{"formula": "Ta4MoWC2N4", "sg": "Cm", "xc": "DFT-LDA", "remark": "doubtful: it includes the strain energy of another functional's geometry", "energy relative to the composition-weighted average of Ta2WCN2 and Ta2MoCN2 in their Pm forms [meV per atom]": -1.215}